First-principles data

PBE gives a sheet of Ge2SSe (+4.8% biaxial strain in its plane) a mean distance to the nearest neighbour of 2.464 Å, a height between the outermost atoms of 2.479 Å, a shortest distance from Ge to its first shell of neighbours of 2.391 Å and a longest distance from Ge to its first shell of neighbours of 2.668 Å. PBE predicts that BaCaLuAsO6 [P4_2/mmc, No. 131] has a lattice constant a of 5.710 Å, a lattice constant c of 8.047 Å, a density of 6.623 g/cm³, a mean distance to the nearest neighbour of 2.093 Å, a shortest distance from As to its first shell of neighbours of 1.865 Å and a longest distance from As to its first shell of neighbours of 1.874 Å.